DFT results

Crystal & Symmetry & Method & Result \\
\hline
LaSc2Cu & #123 & DFT-r2SCAN & imaginary dielectric function ε$_{2}$ (interband only) at 0.5 eV 43; imaginary dielectric function ε$_{2}$ (interband only) at 0.75 eV 30; imaginary dielectric function ε$_{2}$ (interband only) at 1 eV 47; imaginary dielectric function ε$_{2}$ (interband only) at 1.25 eV 30; imaginary dielectric function ε$_{2}$ (interband only) at 1.5 eV 26; imaginary dielectric function ε$_{2}$ (interband only) at 2 eV 19 \\
CaIn$_{6}$La & No. 123 & DFT-r2SCAN & imaginary dielectric function ε$_{2}$ (interband only) at 0.5 eV 55; imaginary dielectric function ε$_{2}$ (interband only) at 0.75 eV 62; imaginary dielectric function ε$_{2}$ (interband only) at 1 eV 52; imaginary dielectric function ε$_{2}$ (interband only) at 1.25 eV 50; imaginary dielectric function ε$_{2}$ (interband only) at 1.5 eV 39; imaginary dielectric function ε$_{2}$ (interband only) at 2 eV 18 \\
Ir$_{3}$Mg$_{2}$Ti$_{2}$ & No. 166 & DFT-r2SCAN & imaginary dielectric function ε$_{2}$ (interband only) at 0.5 eV 62; imaginary dielectric function ε$_{2}$ (interband only) at 0.75 eV 54; imaginary dielectric function ε$_{2}$ (interband only) at 1 eV 34; imaginary dielectric function ε$_{2}$ (interband only) at 1.25 eV 27; imaginary dielectric function ε$_{2}$ (interband only) at 1.5 eV 20; imaginary dielectric function ε$_{2}$ (interband only) at 2 eV 15 \\
AlMnPdRu & No. 216 & DFT-r2SCAN & imaginary dielectric function ε$_{2}$ (interband only) at 3 eV 16; imaginary dielectric function ε$_{2}$ (interband only) at 5 eV 6.9 \\
YNiPt & Imma & DFT-r2SCAN & imaginary dielectric function ε$_{2}$ (interband only) at 0.5 eV 66; imaginary dielectric function ε$_{2}$ (interband only) at 0.75 eV 74; imaginary dielectric function ε$_{2}$ (interband only) at 1 eV 46; imaginary dielectric function ε$_{2}$ (interband only) at 1.25 eV 28; imaginary dielectric function ε$_{2}$ (interband only) at 1.5 eV 26; imaginary dielectric function ε$_{2}$ (interband only) at 2 eV 29 \\
As$_{3}$GeSe$_{4}$Y$_{8}$ & No. 166 & DFT-r2SCAN & imaginary dielectric function ε$_{2}$ (interband only) at 0.5 eV 1.6; imaginary dielectric function ε$_{2}$ (interband only) at 0.75 eV 0.57; imaginary dielectric function ε$_{2}$ (interband only) at 1 eV 0.68; imaginary dielectric function ε$_{2}$ (interband only) at 1.25 eV 0.74; imaginary dielectric function ε$_{2}$ (interband only) at 1.5 eV 1.3; imaginary dielectric function ε$_{2}$ (interband only) at 2 eV 4.9 \\
Cl$_{6}$FrIr & No. 166 & r²SCAN+rVV10 & imaginary dielectric function ε$_{2}$ (interband only) at 0.5 eV 3.3; imaginary dielectric function ε$_{2}$ (interband only) at 0.75 eV 1.9; imaginary dielectric function ε$_{2}$ (interband only) at 1 eV 2.6; imaginary dielectric function ε$_{2}$ (interband only) at 1.25 eV 3.7; imaginary dielectric function ε$_{2}$ (interband only) at 1.5 eV 3.0; imaginary dielectric function ε$_{2}$ (interband only) at 2 eV 0.79 \\
MoNbW & No. 42 & DFT-r2SCAN & imaginary dielectric function ε$_{2}$ (interband only) at 3 eV 20; imaginary dielectric function ε$_{2}$ (interband only) at 5 eV 23 \\